Computed values

IGZO in P2/m, vacancy on the oxygen sublattice paired with lithium on the zinc site (VO–LiZn), cation-ordered phase, lowest-total-energy configuration at each defect charge | DFT-HSE06 (remark: not checked against measurements) | lowest principal value of the force dipole tensor at defect charge q = +1, Fermi level at the top of the valence band (positive when it dilates the crystal): -3.1 eV | intermediate principal value of the force dipole tensor (elastic dipole, positive for dilation of the crystal) in the +1 charge state, E_F at the valence band top: -0.5 eV | P_1 in the +1 charge state for E_F = E_v (elastic dipole principal values ordered P_1 ≥ P_2 ≥ P_3, positive for dilatation of the crystal): 1.4 eV
gaseous Ge(SH)4 | PBE0-D3(BJ) | R(Ge-S), central atom-ligand: 2.213 Å | partial charge on the central Ge from IAO population analysis: 0.68 e | central-atom Ge charge from Bader charge analysis: 1.50 e
Cu2O(100) with 5.6 bridging OH per nm² (a model of copper's native oxide), reaction [C2H5O]* + Hf(NMe2)4 → NMe2* + [C2H5O]Hf(NMe2)3 (Hf(NMe2)4 = tetrakis(dimethylamido)hafnium) at a full inhibitor layer of ethanol (bound by EtOH + OH* → C2H5O* + H2O; 5.6 per nm²), less one molecule per cell,, 1.43 nm² cell | rev-vdW-DF2//r2SCAN+rVV10 (remark: not checked against measurements; from a constrained structure, not a true saddle) | saddle-point energy relative to the isolated reactants: 2.17 eV | activation barrier from the adsorbed state: 2.73 eV
reaction Mo((CH3)3CN)2(N(CH3)2)* → Mo((CH3)3CN)(N(CH3)2)* + (CH3)3CN* on Si-terminated hexagonal MoSi2(10-11) | optB88-vdW//rev-vdW-DF2 (remark: the same calculation in rev-vdW-DF2 missed its lab check) | activation energy from the adsorbed reactant: 0.74 eV
β-Si3N4(0001) with 6.0 OH and 6.0 NH per nm², HfCl4 adsorbed on a full inhibitor layer of bis(dimethylamino)dimethylsilane (bound by SiMe2(NMe2)2 + H* → SiC4H12N* + C2H7N; 2.0 per nm²), less one molecule per cell,, 1.50 nm² cell, gas at 10 Pa | transition-state theory on optB88-vdW//r2SCAN+rVV10 (remark: not checked against measurements; the slab has a lower form; with estimated vibrations) | log10 θ_mol,eq (fractional, non-reactive) at 250 °C: 0.0
a 5-layer stack of MoS2 in AbA CaC BcB AbA BaB stacking, sites lettered from the bottom, anions in capitals | rev-vdW-DF2 (remark: not checked against measurements) | theoretical E_g: 0.9 eV
a-HfO2-coated a-In2O3, O vacancy with added NH (charge +2; 1.3 Å into the amorphous In2O3 from the interface; nearest its centre are H at 0.5 Å, N at 0.5 Å and O at 1.6 Å) in a stack | PBEsol on HSE06 geometries (remark: atoms' shifts narrowly missed their lab check; one small model of the interface; includes a wider rearrangement of the stack) | defect-induced initial-state O 1s CLS of a single atom at 3.2 Å from the centre of the defect: 0.39 eV | defect-induced O 1s BE shift without final-state effects (one atom 3.3 Å from the defect center, lower signed value of the 2 site types there): 0.18 eV | initial-state ΔBE(O 1s) due to the defect (single atom, higher ΔBE of 2 site types 3.3 Å from defect center): 0.35 eV | defect-induced initial-state In 3d CLS of a single atom at 3.3 Å from the centre of the defect: 0.08 eV | defect-induced In 3d BE shift without final-state effects (one atom 3.4 Å from the defect center, lower signed value of the 2 site types there): -0.14 eV | initial-state ΔBE(In 3d) due to the defect (single atom, higher ΔBE of 2 site types 3.4 Å from defect center): 0.48 eV
Si36O75H6 model of amorphous SiO2 with a 1:6 OH-to-Si ratio, reaction Si-O + HF → Si-F + H-O of one molecule with one Si-O bond, scissile bond of 1.62 Å chosen to give a low-energy product, attacked Si center 4-fold coordinated by O, departing O 2-fold by Si with a bond angle of 138° | transition-state theory on r2SCAN+rVV10 (remark: not checked against measurements; the glass is a bond-switching model; no tunnelling or back reaction) | log10 of the frequency factor in s⁻¹ at 900 °C, zero-point term included: 12.2
reaction Ru(O2CH)(g) + e⁻ → Ru(g) + O2CH⁺(g, rearranged) + 2e⁻ | B2GP-PLYP-D3(BJ)//ωB97X-D3(BJ) (remark: not checked against measurements; an atom's spin-orbit lowering may be too small) | 0 K thermochemical threshold energy: 11.24 eV
gaseous MoMeCl5⁻, doublet, anion of: pentachloro(methyl)molybdenum | ωB97X-D3(BJ) | zero point energy (ZPE): 1.180 eV
gaseous Co(OAc), name: (acetato)cobalt | ωB97M-V without VV10//ωB97X-D3(BJ) (remark: not checked against measurements) | isotropic static electronic polarizability: 9.11 Å3
InAs in F-43m, Zr on In's site at the coherent twin boundary on (111), a rotation twin, charge +1 | DFT-r2SCAN | net atomic charge of Zr from Bader analysis, site nearest the fault plane: 1.78 e | nearest-neighbour distance of Zr at the site closest to the fault plane: 2.61 Å | net atomic charge of Zr from Bader analysis, far from the fault: 1.78 e | nearest-neighbor distance of Zr far from the fault: 2.619 Å
a-SiO2 slab with 4.1 surface OH per nm², HfCl4 adsorbed on a full inhibitor layer of butanoic acid (bound by nPrCOOH + OH* → C4H7O2* + H2O; 3.4 per nm²), surface cell area 1.45 nm² | r2SCAN+rVV10 (remark: one patch of a glass that a learned potential made; the slab has a lower form) | shortest distance from the molecule's Hf to an inhibitor's O: 2.19 Å | h(Hf) of the precursor above the uppermost heavy atom of the unperturbed layer: -1.6 Å | adsorbate net charge from Bader analysis: -0.08 e
hydroxylated monoclinic HfO2(-111) with 2.3 terminal and 2.3 bridging OH/nm², reaction O-H* + SiMe3Cl → O-SiMe3* + HCl (first ligand exchange), 1.31 nm² supercell | HSE06-D3(BJ)//r2SCAN+rVV10 (remark: r2SCAN+rVV10 missed its lab check on barriers; a lower path may exist; the saddle may be that of another motion) | reaction barrier starting from an intermediate, E_act: 1.08 eV | energy of the transition state above the separated reactants: -0.12 eV | reverse barrier from an intermediate: 1.65 eV | energetic span δE, max(E_j − E_i) with state j after state i, desorption included: 1.27 eV
bare NiSi(010), in the setting Pnma, whose b is the shortest axis, F atom (bonded to Si of the surface; one of 2 alike) of reacted XeF2 (split into Xe (on Ni) and 2 × F (on Si)), coverage 0.89 per nm² | RPBE ΔSCF on r2SCAN+rVV10 geometries (remark: its lab check passed, but had no case like this; the thin slab distorts; the surface is metastable, as it has a lower form; other products may be lower) | F 1s core-electron binding energy (CEBE) from E_F on a scale anchored to one measured line: 684.99 eV
CH3C adsorbed on Co/Si-terminated CoSi2(110), supercell area of 1.21 nm² | rev-vdW-DF2 (remark: the surface itself rearranges; a forced packing, past saturation) | WF at 10.7 per nm²: 3.31 eV | Bader net charge per adsorbed species (mean) at 10.7/nm²: -1.47 e
non-crystalline In-Ga oxide of metal composition In:Ga = 1:1, O atom (bonded to 3 In and 1 Ga; 2.94 Å from the defect) at interstitial H (charge -1; as a hydroxyl; nearest metals Ga at 2.5 Å, In at 2.6 Å, Ga at 2.8 Å, In at 3.2 Å and In at 3.3 Å) | DFT-r2SCAN (remark: such values missed their lab check; a learned potential made the glass; metals trap two of the electrons, and in HSE06 such forms are almost never as stable as charge +1) | NQCC C_Q for ¹⁷O: -2.22 MHz | asymmetry parameter of the nuclear quadrupole interaction: 0.76
aqueous equilibrium [NbO(OH)4(H2O)]⁻ + C2H5NO2 ⇌ [NbO(C2H4NO2)(OH)3]⁻ + 2 H2O, ligand, in any protonation state: glycinate | DLPNO-CCSD(T)/CBS//B3LYP-D4 plus ωB97M-V/SMD solvation with no outer waters (remark: not checked against measurements, and ωB97M-V/SMD's mean absolute error on binding constants is 8.1 log units) | common logarithm of the reaction equilibrium constant at 25 °C: 7.0
reaction Ru(CH3C(O)CC(CH3)O)(acac)2* → Ru(acac)2* + CH3C(O)CC(CH3)O* on Al-terminated RuAl(100), acac: acetylacetonate | rev-vdW-DF2 | Ru-O bond length in the transition state (breaking bond): 2.37 Å | modulus of the imaginary harmonic frequency of the transition structure on a rigid slab: 120 cm⁻¹ | net atomic Bader charges summed over the adsorbate in the transition state: -3.88 e | ΔE_ZPE‡ for the forward reaction: -0.03 eV
NiAl in Pm-3m, N trapped at a vacancy of Ni, N next to 1 Ni and 4 Al | RPBE on rescaled r2SCAN geometries (remark: not checked against measurements) | binding energy E_b between the vacancy and the N interstitial (zero-point vibrations omitted, positive if binding is favourable): 0.96 eV | N–vacancy binding energy (relative to interstitial N, positive for attraction, with r2SCAN ZPE correction): 0.96 eV
the reaction CH3CH2C(O)CHCCHCHCH* → CH3CHC(O)CHCCHCHCH* + H* on Ru(0001) | harmonic transition-state theory on optB88-vdW//rev-vdW-DF2 (remark: the same calculation in rev-vdW-DF2 missed its lab check on barriers) | log10 k_f(200 °C) in s⁻¹: 10.8 | log10 k_f(300 °C) in s⁻¹: 11.1 | log10 k_f(400 °C) in s⁻¹: 11.4 | log10 of the backward rate constant in site⁻¹ s⁻¹ at 300 °C and unit coverages: 6.5
otherwise H-saturated Si(110) surface, band of the Ge-H stretch of GeH3 bonded to Ge (one mode per cell) at the reacting site before the step GeH3* → GeH* + H2(g) (at two bonded surface atoms (Ge-GeH3 and Ge-H)), 1.3 nm² surface cell | r2SCAN+rVV10 | harmonic frequency: 2167 cm⁻¹ | anharmonic wavenumber estimated from a Morse potential: 2091 cm⁻¹ | vibrational wavenumber in the harmonic approximation with hydrogen exchanged for deuterium: 1544 cm⁻¹
reaction Ru(PF3)3* → Ru(PF3)2* + PF3* on Ru/Si-terminated CsCl-type RuSi(110) | r2SCAN+rVV10//rev-vdW-DF2 (remark: the same calculation in rev-vdW-DF2 missed its lab check) | activation energy from the adsorbed reactant: 1.13 eV
gas-phase dissociation HtBu-amd⁺ → CH3C(NH)NC(CH3)3⁺ (rearranged) + tBu, parent molecule: N,N'-di-tert-butylacetamidine | ωB97M-V//ωB97X-D3(BJ) (remark: not checked against measurements) | 0 K dissociation energy: 1.15 eV
HfF4(100), reaction Hf* + 4 F* + HCl(g) → Hf vacancy + HfF3Cl(g) + HF(g) at a top Hf atom (originally bonded to 6 F), 1.52 nm² cell | HSE06-D3(BJ)//r2SCAN+rVV10 (remark: r2SCAN+rVV10 missed its lab check on which materials etch) | total reaction energy per atom removed: 3.35 eV
rhodium in Fm-3m, S trapped at a vacancy, equilibrium vacancies, 1 bar H2S + 1 bar H2, compound formation excluded | PBEsol on rescaled r2SCAN geometries (remark: not checked against measurements) | log10 of the equilibrium concentration of dissolved S in atoms per host atom at 100 °C: -16.5 | log10 of the equilibrium concentration of dissolved S in atoms per host atom at 400 °C: -9.7 | log10 of the equilibrium concentration of dissolved S in atoms per host atom at 800 °C: -6.3
hydroxylated monoclinic ZrO2(-111) surface (4.5 bridging OH/nm²), surface O atom (bonded to H and Zr, and to Si of the adsorbate; donating an H bond to Cl; 0.4 Å above the adsorbate-free surface's top heavy atom) beside reacted Si(nPr)Cl3 (split into C3H7Cl2Si (on O and Zr) and Cl (on Zr)), at a coverage of 0.75/nm² | PBEsol ΔSCF on r2SCAN+rVV10 geometries (remark: its lab check passed, but had no case like this; other products may be lower) | O 1s core-level binding energy (CLBE, from the surface's pre-adsorption vacuum level, aligned to one measured peak): 537.11 eV | O 1s binding energy shift relative to the substrate peak: 2.28 eV
gas-phase reaction AlCl2(OiPr) → AlHCl2 + Me2CO | PBE0-D3(BJ) (remark: not checked against measurements) | ΔH_298K for the reaction: 177.7 kJ mol⁻¹ | entropy change of the reaction at 298 K and 1 bar: 178 J/(mol K)
Si–Si cleavage step involving two HF molecules in aqueous silicon etching (cluster model Si(SiH3)(OH)2-SiH3), 3 extra explicit H2O, [preassociated etchant] = 1 M, associative alternative to the lowest-energy path found | LC-ωPBE-D3(BJ)/SMD//B3LYP-D4 (remark: this method missed its lab check) | free energy of activation ΔG_act (25 °C, max. rise from reactants or any prior minimum): 96.8 kJ mol⁻¹
CaMgSi2O6 glass, reaction Si-O + H2O → Si-OH + H-O of one molecule with one Si-O bond, for cleavage of one typical Si–O bond of length 1.62 Å, Si center bound to 4 O, departing O bound to 1 Si and 2 Ca, angles at O of 94° and 108° to the bond | transition-state theory on r2SCAN+rVV10 (remark: not checked against measurements; a learned potential made the glass; other bonds change too; may be several orders of magnitude too high; the search is unsure in glasses with a metal; the highest of 2 saddles; a higher saddle may lie on the way; no tunnelling or back reaction) | base-10 logarithm of the per-bond reaction rate in s⁻¹ under equilibrium with the gas phase (p = 1 bar, T = 25 °C): -12.6
gaseous In(CH2SiMe3)Cl2, name: dichloro(trimethylsilylmethyl)indium | ωB97M-V//ωB97X-D3(BJ) | In(5p) character of the attached electron's orbital at the anion's equilibrium geometry: 33 % | In(5s) character of the attached electron's orbital at the anion's equilibrium geometry: 30 % | Cl(3p) character of the attached electron's orbital at the anion's equilibrium geometry: 14 % | C(2p) character of the attached electron's orbital at the anion's equilibrium geometry: 12 % | added-electron orbital character not attributable to occupied free-atom shells (geometry-optimized anion): 6 % | RMS radius of the excess-electron orbital in the relaxed anion: 2.2 Å
(001)-oriented polar orthorhombic Hf0.5Zr0.5O2 (space group Pca2_1) between short-circuited titanium-terminated TiN(111) electrodes, 8 cation planes thick, ordered alloy, rock-salt TiN strained to fit the film, abrupt single-domain model, polarization counted from cubic fluorite, with 1 O added for each outermost cation at its top interface, polarized toward the top interface | LDA on r2SCAN+rVV10 geometries (remark: not checked against measurements; a band edge is near the Fermi level in r2SCAN+rVV10, so carriers may spill into the film; the reference film became distorted at an interface) | change in electron barrier height at the top interface relative to the stoichiometric interface: -0.17 eV